First-principles data

Crystal  Symmetry  Case  Functional  Work function [eV]
Nb<sub>3</sub>Sc<sub>2</sub>Ge<sub>4</sub> (010) surface  No. 62  terminated by Ge over Sc  r²SCAN  4.81
Al<sub>2</sub>GaIr<sub>2</sub>NiZr<sub>3</sub> (011) surface  No. 38  terminated by Ga over ZrNiAl  r²SCAN  4.32
SnAg<sub>3</sub> (101) surface  No. 139  terminated by Ag over Sn  r²SCAN  4.22
La<sub>5</sub>B<sub>2</sub>N<sub>6</sub> (010) surface  No. 12  terminated by La<sub>5</sub>B<sub>2</sub>N<sub>6</sub> over La<sub>5</sub>B<sub>2</sub>N<sub>6</sub>  r²SCAN  2.54